First-principles data

orthorhombic SrPbAsBr (Pmm2, No. 25) by PBE+D3(BJ) (remark: without LO-TO splitting) -> highest optical phonon frequency at Γ 179 1/cm
Hg2PI (R3m) by SevenNet-l3i5 (machine-learned potential) (remark: doubtful: it relaxed to a cell whose proportions differ from the given one's by over 8%; without LO-TO splitting) -> highest optical phonon frequency at Γ 274 1/cm
hcp Ru (P63/mmc, No. 194) by DFT (r2SCAN) (remark: without LO-TO splitting) -> highest optical phonon frequency at Γ 260 1/cm
tetragonal Na3VO4 (I-42m, No. 121), under biaxial strain of +2.4% in the (001) plane, other dimensions fixed by DFT-PBE (remark: without LO-TO splitting) -> highest optical phonon frequency at Γ 790 1/cm
orthorhombic FePt3Pd2 (Pmmm, No. 47) by MACE-MPA-0 (machine-learned potential) (remark: without LO-TO splitting) -> highest optical phonon frequency at Γ 196 1/cm
cubic Ti3SiGe4 (P-43m, No. 215) by MACE-MPA-0 (machine-learned potential) (remark: without LO-TO splitting) -> highest optical phonon frequency at Γ 226 1/cm
tetragonal WSe3 (P-421m, No. 113) by PET-MAD-S 1.6 (machine-learned potential) (remark: without LO-TO splitting) -> highest optical phonon frequency at Γ 357 1/cm
Ga2TeSe, 2D sheet by DFT-PBEsol (remark: without LO-TO splitting) -> highest optical phonon frequency at Γ 297 1/cm
orthorhombic NaCaI3 (Pnma, No. 62) by PET-OMAD-S (machine-learned potential) (remark: without LO-TO splitting) -> highest optical phonon frequency at Γ 212 1/cm
orthorhombic Be2Zn3SeTe4 (Imm2, No. 44) by PET-MAD-S 1.6 (machine-learned potential) (remark: without LO-TO splitting) -> highest optical phonon frequency at Γ 482 1/cm
monoclinic RuNiSi2 (P21, No. 4), -1% uniaxial strain parallel to [001] by MACE-MPA-0 (machine-learned potential) (remark: without LO-TO splitting) -> highest optical phonon frequency at Γ 376 1/cm
In3Bi (Fm-3m) by PET-OMat-S (machine-learned potential) (remark: without LO-TO splitting) -> highest optical phonon frequency at Γ 75 1/cm